Computed values

GdZr7O15F (space group P1) (temperature: 1000) was studied in PET-OMat corrected by r2SCAN, by classical dynamics at 300 K, where its αL(300 K) from MD with a DFT-corrected MLIP equals 9.8 ppm/°C.